Q: What does HSE06 on r2SCAN geometries give for a Zn atom (neighbours O at 1.99, 2.00 and 2.00 Å; nearest metal Zn at 2.70 Å; 1.91 Å from the defect) with the most spin in its sphere at an O vacancy holding one H (charge 0; as H on metal; the missing O was bonded to 1 Ga and 3 Zn; nearest metals Zn at 1.7 Å, Zn at 1.9 Å, Ga at 2.1 Å, Zn at 2.2 Å and In at 3.4 Å) in amorphous InGaZnO₄ (remark: a learned potential made the glass; it may ionize in a larger cell; this form is never the stable one in HSE06)?
A: The net s spin on the atom (in its PAW sphere) is 0.086 electrons, the net p spin on the atom (in its PAW sphere) is 0.060 electrons and the net d spin on the atom (in its PAW sphere) is -0.004 electrons.